ZrTe3 (zirconium tritelluride) (#11); DFT-r2SCAN; density of states within about 0.4 eV of the Fermi energy: 0.270 states/eV per atom
VNiP (#189), As incorporated on the P sublattice (As_{P}) (3-fold site), 1 in 9; AM05 (remark: doubtful: it includes the strain energy of another functional's geometry); ΔE_sub: 1.2 eV
MnSnSb2O8 (#65); DFT-PBEsol (remark: not the ground state); density of states within about 0.4 eV of the Fermi energy: 0.182 states/eV per atom; spin polarization near the Fermi level: 64.84 %; maximum spin magnetic moment on a single atom: 3.888 μB
TiTaMoRh (#216), (1 1 0) face, 6.6 Å film; HSEsol+SOC; density of states within about 0.2 eV of the Fermi energy: 0.550 states/eV per atom
HfTi2MoN4 (P-3m1), neutral N vacancy (next to 3 Mo and 3 Ti), 32-atom cell, from the pure elements; DFT-PBEsol; formation energy: 3.2 eV
Cs2Na3LiAs2 (#6); DD-r2SCANH; calculated widest band gap in the vicinity of the Fermi level: 1.391 eV; calculated electronic gap between occupied and empty levels: 1.391 eV
HfFeCoGa (#216), Sn incorporated on the Ga sublattice (Sn_{Ga}), 1 in 8; DFT-PBEsol; ΔE_sub: 0.6 eV
TaZrS4 (#10), neutral S-site vacancy (V_{S}) (next to 1 Ta and 2 Zr), 24-atom cell; HSE06+D3(BJ); density of states within about 0.4 eV of the Fermi energy: 0.280 states/eV per atom